Simulation summary

| Formula | Space group | System | Method | Remark | Result |
|---|---|---|---|---|---|
| MnFe(BO3)2 | P-1 | (11-1) surface, ending in 2 O over MnFeB2O2, from the bulk band edges | r2SCAN+U | - | VBM depth below vacuum 6.79 eV |
| CdCu4S8Sn2Zn(110) | P-42m, No. 111 | CdZnSn2S4-terminated, with Cu4S4 beneath, from the bulk band edges | HSE06 | - | VBM depth below vacuum 5.66 eV |
| AsBa2Li2Sb | P-6m2, No. 187 | arsenic vacancy | r2SCAN+rVV10 with HSE06 band edges | - | ZPL energy for electron capture by the +2 charge state 0.89 eV; Franck–Condon relaxation energy on electron trapping by the +2 charge state 0.31 eV; average phonon energy for electron capture in charge state +2 23 meV; lower bound on the Huang–Rhys factor S for electron capture in charge state +2 13.3; configuration-coordinate crossing-point barrier for electron capture by the +2 charge state 0.28 eV; peak emission energy Eem for electron capture at charge +2 (if radiative) 0.59 eV |
| HfMg6S8(100) | Fm-3m, No. 225 | Mg4S4-terminated, with Mg2HfS4 beneath, from the bulk band edges | HSE06 | - | VBM depth below vacuum 6.09 eV |
| half-Heusler BiNiSc(100) | F-43m, No. 216 | ScBi-terminated, with Ni beneath, from the bulk band edges | HSE06 | - | VBM depth below vacuum 3.58 eV |
| NiGaV3Se8 | R3m | (0001) surface, ending in Ni over 3 Se | r2SCAN | - | electron work function 5.21 eV |
| BiCuPtS3 | P212121, No. 19 | copper-on-platinum antisite defect | HSE06 | - | transition level ε(0/+) measured from the VBM 0.11 eV; donor ionization energy (0/+) 1.17 eV; acceptor ionization energy (-/0) 0.88 eV; transition level ε(-/0) measured down from the CBM 0.40 eV |
| YNi4As2 | P42/mnm | (100) surface, ending in Ni over Ni and As and, on the other side, ending in Y over Ni | r2SCAN | - | average surface energy 1.78 J m⁻²; isotropic part of the mean tensile surface stress 0.7 N/m |
| B5IO9Ra2 | Pnn2, No. 34 | potassium dopant on a radium site, site 4c at 0.22 0.55 0.15, in the growth that favours it most | r2SCAN with HSE06 band edges | further charges may be stable | midgap formation energy 0.67 eV |
| B3LaO6(10-1) | C2/c, No. 15 | terminated by 2 O, with B beneath, from the bulk band edges | r2SCAN | - | EA 1.45 eV |
| M-NbNdO4(010) | - | terminated by 2 O, with Nd beneath | r2SCAN | - | surface energy σ 0.81 J m⁻² |
| wurtzite GaN | - | arsenic dopant on a nitrogen site neighboring an arsenic dopant on a nitrogen site | r2SCAN | - | transition level ε(+/2+) measured from the VBM 0.52 eV; transition level ε(0/+) measured from the VBM 0.77 eV |
| AgBaFTe | P4/nmm, No. 129 | barium-on-silver antisite defect, in the growth that favours it most | r2SCAN+rVV10 with HSE06 band edges | - | defect formation energy at the valence band maximum (q = +1) 2.08 eV |
| Sr2PdO3 | Immm | (001) surface, ending in O over Sr, from the bulk band edges | r2SCAN | - | EA 2.35 eV |
| SrTeO4 | Pbcn | interstitial H | r2SCAN with HSE06 band edges | - | photoluminescence linewidth at 300 K for recombination of a valence-band hole with the defect in charge state -1 0.72 eV |
| 1T-S2Zr | - | nitrogen dopant on a sulfur site, in the growth that favours it most | r2SCAN+rVV10 with HSE06 band edges | - | defect formation energy at the valence band maximum (q = +1) 2.17 eV; defect formation energy at the valence band maximum (q = 0) 2.00 eV; defect formation energy at the valence band maximum (q = -1) 2.03 eV |